Calculated properties

compound	space group	case	theory	remark	γ_surf [J/m²]	lab value
TiPdZn2	F-43m	(110) surface, 6.5 Å film	rMS-RPBEl	doubtful: it includes the strain energy of another functional's geometry	1.6	-
rhombohedral ZnAlAsSe(11-20) slab	R3m, #160	thickness t = 8.0 Å	HSE12s	doubtful: it includes the strain energy of another functional's geometry	0.6	-
monoclinic IrNi5(010) slab	Cm, #8	thickness t = 5.1 Å	PET-OMat-S (machine-learned potential)	-	2.4	-
MgHg2Se3	Imm2	(010) surface, 12.9 Å film	PBEsol	-	0.2	-
tetragonal Ir4Ni(100) slab	I4/m, #87	thickness t = 6.0 Å	PBEsol	-	3.6	-
Co3Al	Fm-3m	(110) surface, 5.9 Å film	r2SCAN	-	2.2	-
rhombohedral RhPd4(10-11) slab	R-3m, #166	thickness t = 4.7 Å	r2SCAN	-	1.9	-
tetragonal MoRu3Al2(110) slab	P4/mmm, #123	thickness t = 4.2 Å	PET-OMAD-S (machine-learned potential)	-	2.4	-
orthorhombic AgCoF4(010) slab	Cmmm, #65	thickness t = 7.2 Å	PBEsol+U	not the ground state	0.2	-
tetragonal Ir2NiO6(001) slab	P4_2/mnm, #136	thickness t = 4.6 Å	PBEsol	doubtful	2.9	-
MnTiO3	Pnma	(001) surface, 10.2 Å film	r2SCAN	not the ground state	1.1	-
rhombohedral nickel (Ni)	R-3m, #166	(0001) surface plane, thickness t = 12.0 Å	HISS	doubtful: it includes the strain energy of another functional's geometry	1.2	Ni (Fm-3m): mean surface energy = 1.82 J/m²
tetragonal PdCuAsO(100) slab	P4/nmm, #129	thickness t = 3.9 Å	LDA	doubtful: it includes the strain energy of another functional's geometry	0.9	-
L21 VNi2Al(110) slab	-	thickness t = 10.1 Å	PBEsol	-	2.2	-
IrRh	Pmmn	(100) surface, 12.1 Å film	rev-vdW-DF2	doubtful: it includes the strain energy of another functional's geometry	3.1	-
tetragonal La5Ag4Cu(101) slab	P4/mmm, #123	thickness t = 14.5 Å	BEEF-vdW	doubtful: it includes the strain energy of another functional's geometry	1.0	-
tetragonal Ta2Ru3IrAl2(110) slab	P4mm, #99	thickness t = 10.8 Å	mBEEF	doubtful: it includes the strain energy of another functional's geometry	2.2	-
trigonal SrLaZn2Si2(11-20) slab	P-3m1, #164	thickness t = 6.3 Å	PET-OMat-S (machine-learned potential)	-	1.0	-
rhombohedral Y4Rh2Au(10-11) slab	R-3m, #166	thickness t = 4.1 Å	HSE06	doubtful: it includes the strain energy of another functional's geometry	1.1	-
zinc metasilicate ilmenite(11-20) slab	-	thickness t = 7.1 Å	optB88-vdW	doubtful: it includes the strain energy of another functional's geometry	1.6	-
trigonal Mg2Cd2S3Te(11-20) slab	P3m1, #156	thickness t = 4.2 Å	PBEsol	-	0.3	-
orthorhombic zirconium monogermanide (ZrGe)	Pnma, #62	(001) surface plane, thickness t = 5.4 Å	r2SCAN+SOC	doubtful: it includes the strain energy of another functional's geometry	1.4	-
BaMgAuGa2	Imm2	(100) surface, 8.9 Å film	HSE06	doubtful: it includes the strain energy of another functional's geometry	0.8	-
monoclinic Y5SiSe5(100) slab	C2/m, #12	thickness t = 18.2 Å	PBEsol	-	1.3	-